When TaNbO5 (Pmm2, no. 25) is calculated with GGA-PBE, the unit-cell parameter a is 3.856 Å, the lattice parameter b is 13.06 Å and the cell length c is 3.952 Å.
We ran GGA-PBEsol on ordered Hf0.5Ti0.5N (P4/mmm, no. 123) and found that its unit-cell parameter a is 3.094 Å, its cell length c is 4.366 Å, its ρ is 10.11 g cm⁻³, its mean nearest-neighbour (NN) spacing is 2.183 Å and its minimum nearest-neighbour distance is 2.183 Å.
When Hf2Ge (I4/mcm, no. 140) is calculated with GGA-PBE, the unit-cell parameter a is 6.632 Å and the cell length c is 5.326 Å. In the lab, Hf2Ge (I4/mcm) shows a = 6.574, c = 5.361 Å (CuAl2 type).
When Sb incorporated on the Se sublattice (SbSe) (next to 3 W) in ordered W0.5Mo0.5Se2 (P-6m2, no. 187) (1 in 16) is calculated with r2SCAN+D3(BJ), the unit-cell parameter a is 3.311 Å, the cell length c is 13.13 Å, the avg. dopant–NN distance (3 neighbors) is 2.749 Å and the volumetric strain based on volume per atom is 1.326 %.
When lutetium nickel borocarbide (I4/mmm, no. 139) is calculated with GGA-PBEsol, the unit-cell parameter a is 3.432 Å and the cell length c is 10.46 Å. As measured, it has a = 3.462 Å (298 K).
When ordered CuInS0.5Se1.5 (C2, no. 5) is calculated with GGA-PBE, the unit-cell parameter a is 13.00 Å, the lattice parameter b is 5.784 Å, the cell length c is 5.789 Å and the conventional unit cell angle β is 116.4 deg.
We ran GGA-PBEsol on a (100) film of LaFeSi (about 8 Å thick (on the ordered crystal's own axes)) and found that its unit-cell parameter a is 4.046 Å, its lattice parameter b is 7.023 Å, its mean nearest-neighbour (NN) spacing is 2.431 Å and its vertical distance between the top and bottom atoms is 6.555 Å.
When W3Mo5N8 (Cm) is calculated with r²SCAN, the unit-cell parameter a is 10.03 Å, the lattice parameter b is 5.717 Å and the cell length c is 5.644 Å.
We ran GGA-PBEsol on SiSn (P3m1) and found that its unit-cell parameter a is 4.200 Å and its cell length c is 10.51 Å.
We ran GGA-PBE on Sc incorporated on the Zr sublattice (ScZr) in ordered Zr0.5Ti0.5Si2 (F222, no. 22) (1 in 6) and found that its unit-cell parameter a is 4.962 Å, its lattice parameter b is 8.499 Å, its cell length c is 8.802 Å, its avg. dopant–NN distance (10 neighbors) is 2.761 Å and its volumetric strain based on volume per atom is -0.169 %.
When Ag3Pd (Pm-3m, no. 221) is calculated with GGA-PBE, the unit-cell parameter a is 4.090 Å, the ρ is 10.44 g cm⁻³, the mean nearest-neighbour (NN) spacing is 2.892 Å and the minimum nearest-neighbour distance is 2.892 Å.
We ran GGA-PBE on ordered HgSe0.5Te0.5 (P3m1, no. 156) and found that its unit-cell parameter a is 4.566 Å, its cell length c is 7.477 Å, its ρ is 7.476 g cm⁻³, its mean nearest-neighbour (NN) spacing is 2.758 Å and its minimum nearest-neighbour distance is 2.715 Å.